Simulation summary

formula, symmetry, system, functional, energy relative to the R-3m order with 25% unlike pairs [meV/atom]
ordered Sc₀.₅Al₀.₅N, R-3m, "R-3m chemical order, 38% hetero-pairs", r2SCAN, -2.264